{"compound": "Pd4ScLa2Si3", "space_group": "P-4m2", "system": "neutral vacant La site, vs. pure elements, 30 atoms/cell", "method": "PET-OMAD-S (machine-learned potential)", "ΔEf [eV]": 3.63}
{"compound": "Ca4In2O", "space_group": "I41/amd", "system": "(001) surface, 6.8 Å film", "method": "HISS", "calculated band gap [eV]": 0.00}
{"compound": "vanadium diselenide", "space_group": "R3m", "system": "two-dimensional crystal, 1-layer-thick film", "method": "r2SCAN+D3(BJ)", "largest local spin magnetic moment μ_spin [μB]": 1.113}
{"compound": "Sc4Pd2NiZn", "space_group": "R-3m", "system": "Ag substituting for Zn, 1 in 4", "method": "r²SCAN", "density of states within about 0.4 eV of the Fermi energy [states/eV per atom]": 0.670}
{"compound": "AgScTe2", "space_group": "R3m", "system": "neutral Sc-on-Ag antisite, vs. pure elements, 28 atoms/cell", "method": "HSE", "remark": "doubtful: it includes the strain energy of another functional's geometry", "ΔEf [eV]": -0.13}
{"compound": "Bi2Si3O9", "space_group": "P63/m", "system": "Zn substitutional on Bi, 1 out of 4", "method": "r2SCAN+D4", "remark": "doubtful: a missing or small moment may come from starting with too little spin, or none", "substitutional energy [eV]": 2.80}
{"compound": "CoNi2CuAl4", "space_group": "R-3m", "system": "Pd substituting for Ni, 1 in 8", "method": "r²SCAN", "a-axis length [angstrom]": 4.078, "lattice constant c [angstrom]": 20.07, "⟨d⟩ from the doped site to its 14 NNs [angstrom]": 2.699, "lattice volume change on a per-atom basis [%]": 1.427}
{"compound": "LaScTiIr2", "space_group": "I-4m2", "system": "(100) surface, 6.4 Å film", "method": "vdW-DF", "workfunction [eV]": 2.94}
{"compound": "Zn3HgSTe3", "space_group": "Amm2", "method": "HSE03", "calculated width of the largest electronic gap close to EF [eV]": 0.811, "calculated gap between the highest occupied and lowest unoccupied levels [eV]": 0.811}
{"compound": "AlSr2GeAs", "space_group": "P-1", "system": "Sn substitutional on Ge, 1 out of 6", "method": "HSE", "a-axis length [angstrom]": 4.322, "b [angstrom]": 7.693, "lattice constant c [angstrom]": 9.490, "⟨d⟩ from the doped site to its 2 NNs [angstrom]": 2.701, "lattice volume change on a per-atom basis [%]": 1.277}
{"compound": "K2O6IBr", "space_group": "R3m", "method": "HSE06@PBE", "calculated band gap [eV]": 4.26}
{"compound": "Au2Ti", "space_group": "I4/mmm", "system": "Lu substitutional on Au, 1 out of 18", "method": "OFR2", "density of states within about 0.4 eV of the Fermi energy [states/eV per atom]": 0.643, "electron spin polarization in an energy window around EF [%]": 40.72, "total magnetization of the cell [μB]": 7.74, "largest local spin magnetic moment μ_spin [μB]": 0.863}
{"compound": "nickel tungstate", "space_group": "P2/c", "system": "Pd substitutional on Ni, 25% Pd doping", "method": "optB88-vdW", "remark": "not the ground state; doubtful", "calculated width of the largest electronic gap close to EF [eV]": 0.607, "measured": "undoped NiWO4 (wolframite, P2/c): band gap 2.97 eV"}
{"compound": "GeSH2", "space_group": "Cm", "system": "Si substitutional on Ge, 1 out of 9", "method": "B3PW91", "calculated width of the largest electronic gap close to EF [eV]": 3.306, "calculated gap between the highest occupied and lowest unoccupied levels [eV]": 3.306}
{"compound": "Ca2SbAt", "space_group": "R-3m", "system": "Br substituting for At, 1 in 7", "method": "PBEsol0", "calculated width of the largest electronic gap close to EF [eV]": 2.245, "calculated gap between the highest occupied and lowest unoccupied levels [eV]": 2.245}
{"compound": "W3TaS3Se5", "space_group": "Pm", "system": "neutral vacant W site (next to 1 S and 5 Se), vs. pure elements, 24 atoms/cell", "method": "rVV10", "ΔEf [eV]": 3.96}
{"compound": "bismuth dioxide(110) surface", "space_group": "C2/c", "system": "film thickness 15.4 Å", "method": "r2SCAN+D3(BJ)", "workfunction [eV]": 5.39}
{"compound": "CoTaSi", "space_group": "Pnma", "system": "Nb substitutional on Ta, 1 out of 8", "method": "r²SCAN", "a-axis length [angstrom]": 6.184, "b [angstrom]": 3.632, "lattice constant c [angstrom]": 6.975, "⟨d⟩ from the doped site to its 11 NNs [angstrom]": 2.732, "lattice volume change on a per-atom basis [%]": 0.140}
{"compound": "Ni3CuPd4Mn", "space_group": "Fmm2", "method": "MACE-MPA-0 (machine-learned potential)", "volume [Å^3/atom]": 13.5}
{"compound": "VCa2O3", "space_group": "C2/m", "method": "r²SCAN", "largest local spin magnetic moment μ_spin [μB]": 2.315}
{"compound": "SiSn(11-20) surface", "space_group": "P63mc", "system": "4.2 Å thick hydrogen-passivated film", "method": "r²SCAN", "slab thickness between the outermost non-H nuclei [angstrom]": 2.074, "closest contact distance among atoms other than hydrogen [angstrom]": 2.578}
{"compound": "MgBaAsH", "space_group": "P4/nmm", "method": "r2SCAN+D3(BJ)", "electron effective mass m* [m₀]": 0.59}
{"compound": "CaInAs", "space_group": "P4/nmm", "system": "(100) surface, 12.5 Å film", "method": "GGA-PBEsol", "E_surf [J m-2]": 0.80}
{"compound": "Sc3Te2Se2", "space_group": "C2/m", "method": "MACE-MPA-0 (machine-learned potential)", "Voigt–Reuss–Hill shear modulus [GPa]": 33.39, "VRH-averaged elastic modulus E [GPa]": 80.81, "Poisson's ratio (Hill)": 0.210, "isotropic aggregate VP [km/s]": 4.231, "aggregate shear-wave velocity VS [km/s]": 2.563, "Debye temperature from elastic constants [K]": 286.2}